We ran DFT-r2SCAN on Ga₄Sb₃P (P-43m) and found that its average DOS within approximately ±0.4 eV of the Fermi level is 0.030 states/eV per atom.
We ran DFT-PBE on a neutral Nb vacancy (site 1 of 2) in TiNb2TaC4 (P2/m) (32-atom cell) and found that its average DOS within approximately ±0.4 eV of the Fermi level is 0.283 states/eV per atom.
We ran DFT-PBE on AlInTi₄C₂ (P-6m2) and found that its average DOS within approximately ±0.4 eV of the Fermi level is 0.372 states/eV per atom.
We ran DFT-PBE on Hf(Nb) (q = 0) in NbHf₃N₄ (Pm-3m) (32-site supercell) (remark: doubtful) and found that its average DOS within approximately ±0.4 eV of the Fermi level is 0.352 states/eV per atom.
When MoTiN₂ (P-6m2) is calculated with DFT (LDA), the average DOS within approximately ±0.4 eV of the Fermi level is 0.511 states/eV per atom.
When V(Nb) (q = 0) (6-fold site) in NbTaN₂ (Cm) (24-site supercell) is calculated with DFT-r2SCAN, the average DOS within approximately ±0.4 eV of the Fermi level is 0.233 states/eV per atom.
We ran vdW-DF-C09 on Teᵢ (q = 0) in MoTaSe₂Te₂ (P-6m2) (24-site supercell) (remark: doubtful: the cells may differ in a second way, such as a distortion that only some of them made, so their differences needn't come from the stated change) and found that its average DOS within approximately ±0.4 eV of the Fermi level is 0.384 states/eV per atom.
When Sc₅Cl₈ (C2/m) is calculated with DFT (LDA) (remark: doubtful), the average DOS within approximately ±0.4 eV of the Fermi level is 0.389 states/eV per atom.
When Pb(Sn) (10-fold site) in Sn₂TiZr (Pmn2₁) (1/16 substitution) is calculated with DFT-PBEsol, the average DOS within approximately ±0.4 eV of the Fermi level is 0.542 states/eV per atom.
When O(N) in WHfN₂ (P-6m2) (1/18 substitution) is calculated with DFT-r2SCAN, the average DOS within approximately ±0.4 eV of the Fermi level is 0.205 states/eV per atom.
We ran DFT-PBE on Bᵢ (q = 0) in Al₃Zr (C2/m) (32-site supercell) and found that its average DOS within approximately ±0.4 eV of the Fermi level is 0.315 states/eV per atom.
We ran optB88-vdW on V(Zn) (q = 0) in SnZnAs₂ (R3m) (28-site supercell) and found that its average DOS within approximately ±0.4 eV of the Fermi level is 0.214 states/eV per atom.
When S(Se) in TlCu₂Se₂ (I4/mmm) (S doping level: 25%) is calculated with LAK, the average DOS within approximately ±0.4 eV of the Fermi level is 0.514 states/eV per atom.
We ran DFT-PBE on a neutral Se vacancy (site 2 of 2) in IrSeTe (R3) (24-atom cell) and found that its average DOS within approximately ±0.4 eV of the Fermi level is 0.567 states/eV per atom.
We ran AM05 on kotulskite (PdTe) (P6₃/mmc) and found that its average DOS within approximately ±0.4 eV of the Fermi level is 0.513 states/eV per atom.
We ran r²SCAN+rVV10 on Cu(Ni) in CrB-type NiB (Cu doping level: 12.5%) and found that its average DOS within approximately ±0.4 eV of the Fermi level is 0.314 states/eV per atom.
We ran DFT-PBEsol on V(Si) (q = 0) in epsilon-FeSi-type NiSi (32-site supercell) and found that its average DOS within approximately ±0.4 eV of the Fermi level is 0.336 states/eV per atom.
When Cl(Se) in a sheet of TaSe₂ (Cl doping level: 12.5%) is calculated with DFT-r2SCAN, the average DOS within approximately ±0.4 eV of the Fermi level is 0.425 states/eV per atom.
We ran DFT-PBEsol on InPd (P4/mmm) ((001) biaxial strain, ε_∥ = +1%) and found that its average DOS within approximately ±0.4 eV of the Fermi level is 0.362 states/eV per atom.
When CsSi (Cmcm) is calculated with optB88-vdW (remark: doubtful), the average DOS within approximately ±0.4 eV of the Fermi level is 0.489 states/eV per atom.
When Pd(La) (q = 0) in ThCr2Si2-type Pd₂LaAs₂ (25-site supercell) is calculated with DFT-PBEsol, the average DOS within approximately ±0.4 eV of the Fermi level is 0.423 states/eV per atom.
When Ti3HfCN3 (R3m) is calculated with DFT-PBE, the average DOS within approximately ±0.4 eV of the Fermi level is 0.364 states/eV per atom.
When V(Rh) (q = 0) in Al₅Rh (Amm2) (36-site supercell) is calculated with DFT-PBE, the average DOS within approximately ±0.4 eV of the Fermi level is 0.409 states/eV per atom.
We ran DFT-r2SCAN on Bi substituting for Te (next to 2 Pt and 1 Zr) in a sheet of ZrPtSe2Te2 (25% Bi) and found that its average DOS within approximately ±0.4 eV of the Fermi level is 0.261 states/eV per atom.
We ran rSCAN on B substituting for N (site 2 of 2) in Hf5C2N3 (C2/m) (1 in 9) and found that its average DOS within approximately ±0.4 eV of the Fermi level is 0.228 states/eV per atom.
When Fe substituting for Al in TaAl3 (Pm-3m) (1 in 24) is calculated with DFT (LDA), the average DOS within approximately ±0.4 eV of the Fermi level is 0.590 states/eV per atom, the spin polarization around the Fermi energy is -2.97 %, the total spin moment m_s of the cell is 0.549 μB and the maximum atom-resolved spin moment is 0.685 μB.
We ran DFT-PBE on In(Li) in HgLiNa (P-6m2) (1/12 substitution) and found that its average DOS within approximately ±0.4 eV of the Fermi level is 0.449 states/eV per atom.
When Ti substituting for Nb in Ta2NbN3 (P-6) (25% Ti) is calculated with DFT-PBE, the average DOS within approximately ±0.4 eV of the Fermi level is 0.095 states/eV per atom.
We ran DFT-PBE on Al(Fe) (site 1 of 2) in Ni₅Fe₂Mn (Cmmm) (Al doping level: 25%) and found that its average DOS within approximately ±0.4 eV of the Fermi level is 0.937 states/eV per atom, its spin polarization around the Fermi energy is -18.05 %, its total spin moment m_s of the cell is 18.4 μB and its maximum atom-resolved spin moment is 2.776 μB.
When a neutral Si vacancy (next to 3 Mo, 5 Si and 2 W) in W2MoSi6 (Fmmm) (27-atom cell) is calculated with DFT-PBEsol, the average DOS within approximately ±0.4 eV of the Fermi level is 0.353 states/eV per atom.
We ran PBE+D3(BJ) on V(Se) (q = 0) (site 1 of 3) in Pt₂TiSe₆ (P-3m1) (36-site supercell) and found that its average DOS within approximately ±0.4 eV of the Fermi level is 0.344 states/eV per atom.
We ran revPBE on Se(P) in Mn₂BaP₂ (I4/mmm) (1/10 substitution) and found that its average DOS within approximately ±0.4 eV of the Fermi level is 0.686 states/eV per atom, its spin polarization around the Fermi energy is -30.56 %, its total spin moment m_s of the cell is 14.81 μB and its maximum atom-resolved spin moment is 1.543 μB.